Calculated properties

Crystal, Theory, C-C distance in the transition state (breaking bond) [Å], Magnitude of the transition state's imaginary frequency (rigid slab) [cm-1], Net Bader charge on the adsorbate in the transition state [e], Zero-point correction to the forward barrier [eV]
cyclo[CCCH(O)CHCHCH]* → CHCHCHCCCHO* on Ru(10-11), rev-vdW-DF2, 1.88, 439, -1.34, -0.12